the cubic double perovskite Sr2AlNbO6(311) surface was studied in r2SCAN meta-GGA, where its surface energy σ equals 1.39 J/m2.
the Na2SiOS2(310) surface [Cmc2_1, No. 36] was studied in r2SCAN+rVV10, where its surface energy σ equals 0.35 J/m2.
Within r2SCAN+rVV10, the Cd3BeTe4(110) surface [I-42m, No. 121] is found to have a surface energy σ of 0.41 J/m2.
Within r2SCAN meta-GGA, the HoIrSi3(213) surface [I4mm, No. 107] is found to have a surface energy σ of 1.44 J/m2.
the NbCl4(11-2) surface [C2/m, No. 12] was studied in r2SCAN+rVV10, where its surface energy σ equals 0.26 J/m2.
The (2-1-11) surface of GaGeO3 [P-31m] was studied in r2SCAN meta-GGA (remark: perhaps lowered by a distortion), where its surface energy σ equals 1.20 J/m2.
Within r2SCAN meta-GGA, the Li2Ca2Ta3O10(103) surface [I4/mmm, No. 139] is found to have a surface energy σ of 0.97 J/m2.
Within r2SCAN+rVV10, the CdMn2Cl6(0001) surface [P-31m, No. 162] is found to have a surface energy σ of 0.10 J/m2.